Calculated properties

Task: estimate the HSE06 result for an As vacancy near the interface of Al2O3 on As-terminated In0.5Ga0.5As(001) (1.1 Å into the In0.5Ga0.5As from interface 1, the upper As-terminated (001) face of In0.5Ga0.5As against Al2O3) (remark: one site in one model; one charge is only metastable; this method missed its lab check).
Answer: transition level above valence band of In0.5Ga0.5As (+3/+2) 0.54 eV, transition level above valence band of In0.5Ga0.5As (+2/+1) -0.21 eV, transition level above valence band of In0.5Ga0.5As (+1/0) 0.94 eV and transition level above valence band of In0.5Ga0.5As (0/-1) 1.06 eV